With r2SCAN, we obtain for monoclinic Mn2 Pt4 Zn3 (space group C2/m, monoclinic) a manganese electric field gradient (V_zz) of 3.01 ×10²¹ V/m², an EFG asymmetry parameter η at the Mn site of 0.49, a Mn quadrupolar coupling magnitude of 24.0 MHz and a position of the highest-frequency peak in the manganese NQR spectrum of 6.91 MHz.